First-principles data

crystal & case & theory & remark & isotropic part of the zinc-67 hyperfine coupling [MHz] & ⁶⁷Zn anisotropic hyperfine constant b (A∥ = a + 2b) [MHz] \\
\hline
wurtzite zinc(II) oxide & tellurium incorporated on the oxygen sublattice, charge +1, spin 1/2, about C1 symmetry, nucleus: Zn with 3 O at 1.94 to 1.95 Å and 1 Te at 2.64 Å, 2.64 Å from the atom with the most spin & PBEsol on HSE06 geometries & the isotropic part lacks core polarization & -16.5 & 5.42 \\